Compound & Space group & Theory & Result \\
\hline
LaPd4CuSn2 & R-3m & r2SCAN meta-GGA & interband imaginary permittivity ε″ at 0.5 eV 50; interband imaginary permittivity ε″ at 0.75 eV 43; interband imaginary permittivity ε″ at 1 eV 37; interband imaginary permittivity ε″ at 1.25 eV 24; interband imaginary permittivity ε″ at 1.5 eV 12; interband imaginary permittivity ε″ at 2 eV 9.9 \\
Sr$_3$BiS$_4$ & #139 & r2SCAN+rVV10 & interband imaginary permittivity ε″ at 3 eV 0.33; interband imaginary permittivity ε″ at 5 eV 6.5 \\
Ba$_2$MgAgAu & #129 & r2SCAN meta-GGA & interband imaginary permittivity ε″ at 3 eV 1.7; interband imaginary permittivity ε″ at 5 eV 4.0 \\
BaSn$_3$As$_3$ & #148 & r2SCAN+rVV10 & interband imaginary permittivity ε″ at 0.5 eV 9.2; interband imaginary permittivity ε″ at 0.75 eV 9.3; interband imaginary permittivity ε″ at 1 eV 11; interband imaginary permittivity ε″ at 1.25 eV 5.5; interband imaginary permittivity ε″ at 1.5 eV 6.3; interband imaginary permittivity ε″ at 2 eV 5.0 \\
BaSbAs & #38 & r2SCAN+rVV10 & interband imaginary permittivity ε″ at 0.5 eV 38; interband imaginary permittivity ε″ at 0.75 eV 40; interband imaginary permittivity ε″ at 1 eV 19; interband imaginary permittivity ε″ at 1.25 eV 17; interband imaginary permittivity ε″ at 1.5 eV 21; interband imaginary permittivity ε″ at 2 eV 9.5 \\
Nb$_5$Ru$_6$Al & #71 & r2SCAN meta-GGA & interband imaginary permittivity ε″ at 3 eV 27; interband imaginary permittivity ε″ at 5 eV 14 \\
Hf2Pd4Au3 & C2/m & r2SCAN meta-GGA & interband imaginary permittivity ε″ at 3 eV 17; interband imaginary permittivity ε″ at 5 eV 10 \\
BaMg$_3$In$_2$ & #12 & r2SCAN meta-GGA & interband imaginary permittivity ε″ at 0.5 eV 53; interband imaginary permittivity ε″ at 0.75 eV 31; interband imaginary permittivity ε″ at 1 eV 29; interband imaginary permittivity ε″ at 1.25 eV 24; interband imaginary permittivity ε″ at 1.5 eV 25; interband imaginary permittivity ε″ at 2 eV 21 \\
Ti4NbC3N2 & R-3m & r2SCAN meta-GGA & interband imaginary permittivity ε″ at 0.5 eV 64; interband imaginary permittivity ε″ at 0.75 eV 39; interband imaginary permittivity ε″ at 1 eV 14; interband imaginary permittivity ε″ at 1.25 eV 8.0; interband imaginary permittivity ε″ at 1.5 eV 6.1; interband imaginary permittivity ε″ at 2 eV 6.3 \\
HfNb$_4$In & #65 & r2SCAN meta-GGA & interband imaginary permittivity ε″ at 3 eV 16; interband imaginary permittivity ε″ at 5 eV 11 \\
PdPt14Ge & Cmmm & r2SCAN meta-GGA & interband imaginary permittivity ε″ at 3 eV 11; interband imaginary permittivity ε″ at 5 eV 5.9 \\
ZrRu$_5$Ga$_4$ & #123 & r2SCAN meta-GGA & interband imaginary permittivity ε″ at 3 eV 16; interband imaginary permittivity ε″ at 5 eV 8.9 \\
Ba2Au2Sn & C2/c & r2SCAN meta-GGA & interband imaginary permittivity ε″ at 0.5 eV 51; interband imaginary permittivity ε″ at 0.75 eV 50; interband imaginary permittivity ε″ at 1 eV 34; interband imaginary permittivity ε″ at 1.25 eV 30; interband imaginary permittivity ε″ at 1.5 eV 23; interband imaginary permittivity ε″ at 2 eV 13 \\
V$_3$C$_2$ & #63 & r2SCAN meta-GGA & interband imaginary permittivity ε″ at 3 eV 17; interband imaginary permittivity ε″ at 5 eV 10 \\
Mg$_2$Ag$_7$Sn$_2$ & #12 & r2SCAN meta-GGA & interband imaginary permittivity ε″ at 0.5 eV 68; interband imaginary permittivity ε″ at 0.75 eV 44; interband imaginary permittivity ε″ at 1 eV 39; interband imaginary permittivity ε″ at 1.25 eV 32; interband imaginary permittivity ε″ at 1.5 eV 24; interband imaginary permittivity ε″ at 2 eV 19 \\
SrAu$_3$Ge & #129 & r2SCAN meta-GGA & interband imaginary permittivity ε″ at 3 eV 6.8; interband imaginary permittivity ε″ at 5 eV 4.6 \\
LaYMg$_2$Ag$_4$ & #166 & r2SCAN meta-GGA & interband imaginary permittivity ε″ at 3 eV 6.9; interband imaginary permittivity ε″ at 5 eV 6.8 \\
Cu$_2$AgZn$_8$ & #12 & r2SCAN meta-GGA & interband imaginary permittivity ε″ at 0.5 eV 43; interband imaginary permittivity ε″ at 0.75 eV 28; interband imaginary permittivity ε″ at 1 eV 19; interband imaginary permittivity ε″ at 1.25 eV 32; interband imaginary permittivity ε″ at 1.5 eV 30; interband imaginary permittivity ε″ at 2 eV 20 \\
La$_2$Au$_6$Ga & #164 & r2SCAN meta-GGA & interband imaginary permittivity ε″ at 3 eV 5.4; interband imaginary permittivity ε″ at 5 eV 7.6 \\
TmNi4Au intermetallic & F-43m & r2SCAN meta-GGA & interband imaginary permittivity ε″ at 0.5 eV 68; interband imaginary permittivity ε″ at 0.75 eV 51; interband imaginary permittivity ε″ at 1 eV 56; interband imaginary permittivity ε″ at 1.25 eV 41; interband imaginary permittivity ε″ at 1.5 eV 39; interband imaginary permittivity ε″ at 2 eV 24 \\
Ti$_2$MoIn & #123 & r2SCAN meta-GGA & interband imaginary permittivity ε″ at 3 eV 24; interband imaginary permittivity ε″ at 5 eV 12 \\
Sr$_2$Au$_8$Bi & #12 & r2SCAN meta-GGA & interband imaginary permittivity ε″ at 3 eV 7.9; interband imaginary permittivity ε″ at 5 eV 5.2 \\
MgAgAu2Zn & P21/m & r2SCAN meta-GGA & interband imaginary permittivity ε″ at 0.5 eV 129; interband imaginary permittivity ε″ at 0.75 eV 71; interband imaginary permittivity ε″ at 1 eV 40; interband imaginary permittivity ε″ at 1.25 eV 25; interband imaginary permittivity ε″ at 1.5 eV 18; interband imaginary permittivity ε″ at 2 eV 12 \\
La$_4$Cu$_3$Sb$_8$ & #121 & r2SCAN+rVV10 & interband imaginary permittivity ε″ at 0.5 eV 17; interband imaginary permittivity ε″ at 0.75 eV 22; interband imaginary permittivity ε″ at 1 eV 18; interband imaginary permittivity ε″ at 1.25 eV 11; interband imaginary permittivity ε″ at 1.5 eV 9.2; interband imaginary permittivity ε″ at 2 eV 12 \\